Compound & Space group & System & measured & Theory & Remark & Result \\
\hline
tetragonal BaAuGe3 & I4mm, #107 & - & - & hybrid DFT (HSE06) & - & volume per atom 22.6 Å^3/atom \\
MnPtBr6 & R-3 & - & - & TASK & - & largest atomic spin magnetic moment 4.518 Bohr magnetons \\
Cu2TeI2Br4 & P-1 & - & - & vdW-DF2 & - & formation enthalpy -0.54 eV atom⁻¹ \\
tetragonal In2CO & I-42d, #122 & - & - & SevenNet-0 (machine-learned potential) & without LO-TO splitting & highest phonon wavenumber at q = 0 (without LO–TO splitting) 609 cm^-1 \\
tetragonal Sc2NiZn & P4/mmm, #123 & - & - & BEEF-vdW & - & density of electronic states g(E) within roughly 0.4 eV on either side of the Fermi level 0.762 states/eV per atom \\
tetragonal Y3Ru2In & P4/mmm, #123 & ε_biax = -1% in the (110) plane & - & DFT (r2SCAN) & - & lowest Γ-point phonon frequency excluding acoustic modes (imaginary reported as negative) 64.45 cm^-1 \\
hexagonal Mn3Ge & P6_3/mmc, #194 & - & Mn3Ge (D0_22, I4/mmm): saturation moment per atom 0.23 μB (298 K, composition Mn3.4Ge) & DFT (PBEsol) & - & net magnetic moment μ 1.10 μ_B/atom \\
monoclinic Pb4O2SBr2 & C2/m, #12 & - & - & MS-PBEl & - & formation enthalpy -0.89 eV atom⁻¹ \\
KAgAsCl6 & C2 & - & - & TM & doubtful: the average over energy may be far from the value at the Fermi level itself, and can even change the other way & density of electronic states g(E) within roughly 0.2 eV on either side of the Fermi level 0.571 states/eV per atom \\
tetragonal ordered Mg0.4Cd0.6Te & I-4m2, #119 & +1.6% axial strain in the [100] direction & - & PET-OMat-S (machine-learned potential) & - & volume per atom 35.8 Å^3/atom \\
O1-NiO2 & - & +1.6% axial strain in the [1-100] direction & - & rVV10 & doubtful: it relaxed to a cell whose proportions differ from the given one's by over 8% & energy difference ΔE with respect to the unstrained lattice 2.207 meV/atom; tension-positive uniaxial stress 4.640 GPa \\
trigonal LiHgBiF6 & P3, #143 & +0.5% axial strain in the [0001] direction & - & DFT (PBEsol) & - & static dielectric constant κ 30.3 \\
Sr2PBr & I41/amd & - & - & optB88-vdW & - & Debye temperature ΘD from the average sound velocity 259.0 K \\
alpha-Sn & Fd-3m & +1% biaxial strain in the (111) plane & - & GFN1-xTB (tight binding) & - & energy difference ΔE with respect to the unstrained lattice 2.285 meV/atom; ⟨σ∥⟩ (tension positive) 0.956 GPa \\
trigonal BaCaAu2Ag2 & P-3m1, #164 & at p = 8 GPa & - & SevenNet-l3i5 (machine-learned potential) & - & lowest Γ-point phonon frequency excluding acoustic modes (imaginary reported as negative) 46.39 cm^-1 \\
monoclinic AlIn3P3Sb & Pm, #6 & -1.2% axial strain in the [100] direction & - & DFT (r2SCAN) & - & unit cell dimension a 5.874 angstrom; cell parameter along the b axis 4.214 angstrom; lattice parameter c 8.494 angstrom; calculated density 4.630 g/cm^3; average nearest-neighbor distance 2.505 angstrom; shortest center-to-vertex distance in the In coordination polyhedron 2.552 angstrom \\